crystal; system; theory; A_iso(¹³C) [MHz]; dipolar part of the ¹³C hyperfine interaction, (A∥ − A_iso)/2 [MHz]; integrated spin magnetization in the atom's Voronoi volume [electrons]; atomic s spin population ρs (PAW sphere) [electrons]; p contribution to the site's PAW-sphere spin magnetisation [electrons]
4H-carborundum; pair made of a Mg atom occupying a Si lattice site and a Ti atom occupying a Si lattice site, 4H polytype, charge -1, spin 1/2, on the quasi-cubic site of Si and the quasi-cubic site of Si, about C1 symmetry, nucleus: C with 3 Si at 1.85 to 1.87 Å and 1 Mg at 2.18 Å, with the most spin; DFT-HSE06; 48.2; 52.5; 0.558; 0.017; 0.296
diamond (carbon); pair made of a substitutional Be dopant and a substitutional Sn dopant, charge +1, spin 1/2, about Cs symmetry, nucleus: C with 3 C at 1.52 to 1.56 Å, 1 Be at 1.70 Å and 1 Sn at 2.25 Å, 3.11 Å from the atom with the most spin, mean of 2 alike; DFT-HSE06; 23.1; 9.91; 0.076; 0.005; 0.053